According to r2SCAN+rVV10, As_S (site 1 of 3) in Ti3InS6 in P-3m1 (1 in 18) has a cell parameter a of 3.421 Å, a c-axis length of 19.49 Å, a ⟨d_NN⟩ (dopant site, 3-fold coordination) of 2.613 Å and a relative change in volume per atom of 0.482 %.
At the r2SCAN+rVV10 level, As_Te in 2H-tungsten telluride (1 in 16) shows a cell parameter a of 3.542 Å, a c-axis length of 13.99 Å, a ⟨d_NN⟩ (dopant site, 3-fold coordination) of 2.524 Å and a relative change in volume per atom of -1.953 %.
According to r²SCAN, Ga2Al5As2Sb5 in R3m has a cell parameter a of 4.262 Å and a c-axis length of 73.09 Å.
According to r²SCAN, O_C (next to 6 V) in Nb5V3C3N5 in P3m1 (11.1% O) has a cell parameter a of 2.916 Å, a c-axis length of 22.25 Å, a ⟨d_NN⟩ (dopant site, 6-fold coordination) of 2.155 Å and a relative change in volume per atom of -0.263 %.
At the PBEsol level, CrMnRu2 in C2/m shows a cell parameter a of 5.909 Å, a b of 5.910 Å, a c-axis length of 2.931 Å, a ρ_calc of 10.03 g/cm3, a mean nearest-neighbour distance of 2.552 Å and a mean interatomic distance between chromium and its 8 nearest neighbouring atoms of 2.552 Å.
According to r²SCAN, Si3C2Ge in P1 has a cell parameter a of 3.277 Å, a b of 5.895 Å and a c-axis length of 8.845 Å.
According to HSE06, ZrTaN3 in Pnma has a cell parameter a of 5.711 Å, a b of 3.086 Å, a c-axis length of 12.03 Å, a ρ_calc of 9.840 g/cm3, a mean nearest-neighbour distance of 2.107 Å and a shortest interatomic contact of 2.057 Å.
According to r²SCAN, Si_Al (site 1 of 2) in aluminium titanate in Cmc21 (1 in 12) has a cell parameter a of 3.614 Å, a b of 9.457 Å, a c-axis length of 9.531 Å, a ⟨d_NN⟩ (dopant site, 6-fold coordination) of 1.897 Å and a relative change in volume per atom of -0.090 %.